When CF2O on Ir(211) is calculated with rev-vdW-DF2, the d_min(O–Ir), adsorbate O to surface Ir is 1.99 Å, the d_min(C–Ir), adsorbate C to surface Ir is 2.09 Å, the O–C bond length in the adsorbate is 1.35 Å and the longest C-F bond length in the adsorbate is 1.38 Å.